Simulation summary

Formula & Space group & System & Method & Result \\
\hline
Ni2MgO4 & I41/a & - & mBJ & net spin moment 0.29 μB/atom \\
Na4MgAu & I422 & Li substituting for Mg, 1 in 4 & DFT-PBEsol & a 7.804 Å; length of lattice vector c 5.392 Å; average nearest-neighbor distance at the 2-coordinate dopant site 2.700 Å; per-atom volume change ΔV/V_0 -1.228 % \\
CdZnSSe & Pmm2 & Al substituting for Zn, under +2% of biaxial strain in the (010) plane ({100} on the underlying tetragonal axes), 12.5% Al & DFT-PBE & a 4.085 Å; unit-cell edge length b 4.156 Å; length of lattice vector c 6.004 Å; average nearest-neighbor distance at the 4-coordinate dopant site 2.393 Å; per-atom volume change ΔV/V_0 0.638 % \\
Hf2TiNb2C2N3 & Imm2 & - & DFT-PBE & density of states N(E) averaged over approximately E_F ± 0.4 eV 0.397 states/eV per atom \\